First-principles data

Zn₂HgSe₂Te (#8) / GGA-PBEsol (remark: doubtful: the gap is so narrow that the bands may be inverted) / CBM effective mass 0.03 mₑ
CdAl₄Sb₄Se (#160) / TASK / CBM effective mass 0.21 mₑ